Calculated properties

compound  space group  system  theory  remark  result
InSbSeTe₂  R3m, No. 160  -  HSE06  -  calculated bandgap energy 0.45 eV
Pt4S3Se5  P3m1  I substituting for S (site 1 of 3), 1 in 9  LDA  -  density of states within about 0.4 eV of the Fermi energy 0.285 states/eV per atom
Cd₂MgO₃  P3̄m1, No. 164  -  PBE  -  unit-cell parameter a 3.242 Å; c-axis length 8.112 Å; D_calc 6.681 g/cm³; average nearest-neighbor distance 2.276 Å; minimum nearest-neighbour distance 2.191 Å
AgAl₄Cu  Cmme, No. 67  -  PET-MAD-S 1.6 (machine-learned potential)  -  ΔE_f -0.02 eV atom⁻¹
Br₃Cl₃PtRb₂  R3m, No. 160  -  PBE  -  ΔE_f -1.20 eV atom⁻¹
Al₈TbY  Imm2, No. 44  -  PBEsol  -  maximum local spin moment 5.900 μB; TbAl₄–YAl₄ mixing energy (Imma endmembers as reference) -0.448 meV per atom
InGaSSe  -  Pb substituting for In in a sheet, 1 in 9  PBE  doubtful: the moment doesn't fit the electron count, so bands are partly filled on this k-mesh  total spin magnetic moment of the cell 0.500 μB; maximum local spin moment 0.175 μB
wurtzite aluminium nitride(101̄0)  P6₃mc, No. 186  t_film = 8.1 Å  PBE  -  surface energy σ 2.10 J/m2
As₂CaPd₂  I4/mmm, No. 139  -  LDA  -  density of states within about 0.2 eV of the Fermi energy 0.387 states/eV per atom
ordered InTe₀.₅Se₀.₅  P3m1, No. 156  sheet, 3 monolayers  HSE06@PBE  doubtful  CBM depth below vacuum 4.49 eV
ordered Mg₀.₅Zn₀.₅O  P3m1, No. 156  neutral Zn on the Mg site (Zn_Mg) (site 2 of 2), 32-atom supercell  PBE  -  avg. 1NN radial relaxation around the defect (+ outward, − inward) 0.022 Å; maximum atomic displacement in the host lattice 0.023 Å
FeNi(112̄0)  P6̄m2, No. 187  t_film = 7.4 Å  PBE  doubtful: it includes the strain energy of another functional's geometry  surface energy σ 2.45 J/m2